ωB97X-D3(BJ) run on gaseous Mo(PhEt)(CO)3⁻, doublet, anion of: tricarbonyl(ethylbenzene)molybdenum finished: ZPE correction = 4.917 eV